[r²SCAN+rVV10] CsKYb2P2 (P4mm), at 300 K: frequency at which the normalised accumulated lattice thermal conductivity for 100 nm crystallites reaches 50% = 35 cm-1, frequency at which the normalised accumulated lattice thermal conductivity for 100 nm crystallites reaches 90% = 90 cm-1
[r²SCAN+rVV10] Rb2CaEuSb2 (P-4m2), 300 K: frequency at which the normalised accumulated lattice thermal conductivity for 100 nm crystallites reaches 50% = 30 cm-1, frequency at which the normalised accumulated lattice thermal conductivity for 100 nm crystallites reaches 90% = 94 cm-1